Simulation summary

Q: What does WC give for C5Si3 (Cm, monoclinic)?
A: The volume is 9 Å³/atom.

Q: What does HSE06 hybrid DFT give for BiNa3S4 (I-42m, tetragonal)?
A: The theoretical smallest direct gap is 2.439 eV.

Q: What does r2SCAN meta-GGA give for Ag2AuSn (P4/mmm, tetragonal)?
A: The density of states within about 0.2 eV of the Fermi level is 0.297 states/eV per atom, the mean Fermi velocity is 11.56 10⁵ m/s, the Drude plasma energy (mean over directions) is 8.070 eV, the Drude plasma energy (in the basal plane) is 8.265 eV, the Drude plasma energy (along c) is 7.665 eV and the resistivity times mean free path, ρλ (mean over directions) is 9.708 10⁻¹⁶ Ω m².

Q: What does PET-OMAD-S (machine-learned potential) give for InSi5 (P4/mmm, tetragonal)?
A: The lowest optical phonon at the zone centre (negative if imaginary) is 52.06 cm⁻¹.

Q: What does PET-OMAD-S (machine-learned potential) give for HfMoNb2 (P4/mmm, tetragonal) (+4.5% [001]/[100] shear strain) (remark: without LO-TO splitting)?
A: The highest zone-center phonon frequency is 214 cm-1.

Task: estimate the r²SCAN+D3(BJ) result for BrI (Cmcm, orthorhombic) (remark: doubtful: it relaxed to a cell whose proportions differ from the given one's by over 8%).
Answer: volume 37 Å³/atom

Q: What does PET-OMAD-S (machine-learned potential) give for BrPbTeTl (R3m, rhombohedral)?
A: The bulk modulus is 26 GPa.

Task: estimate the RS-DDH result for Zn2PBr (I-42d) (-1% uniaxial strain along [001]).
Answer: theoretical band gap 3.0 eV

Task: estimate the DFT-LDA result for CdHg4Se4Te (I-4m2, tetragonal).
Answer: volume 29 Å³/atom

Task: estimate the DFT (PBEsol) result for AsGa5P4 (R3m, rhombohedral) (remark: doubtful).
Answer: mean electron effective mass 0.32 m_e

Task: estimate the HSE06 hybrid DFT result for δ-NTi ((111) biaxial strain, ε = -1.2%).
Answer: density of states within about 0.2 eV of the Fermi level 0.315 states/eV per atom, mean Fermi velocity 9.326 10⁵ m/s, energy relative to the unstrained cell 5.506 meV/atom and mean in-plane stress, positive in tension -7.954 GPa

Q: What does PET-MAD-S 1.6 (machine-learned potential) give for AlCu2ScSe4 (I-42m, tetragonal) ((001) biaxial strain, ε = +0.5%)?
A: The energy relative to the unstrained cell is 0.218 meV/atom and the mean in-plane stress, positive in tension is 0.305 GPa.

Q: What does rVV10 give for Bi2GeSb2Te7 (P-3m1)?
A: The volume is 34 Å³/atom.

Q: What does r2SCAN meta-GGA give for Mg3CdZn2O6 (P3m1)?
A: The mean electron effective mass is 0.37 m_e.

Q: What does r2SCAN meta-GGA give for AgCu2Pd (P4/mmm, tetragonal) (fixed PdCu2In cell)?
A: The mean Fermi velocity is 8.006 10⁵ m/s.

Task: estimate the mBEEF result for As5Ga8PSb2 (R3m, rhombohedral).
Answer: theoretical band gap 0.0 eV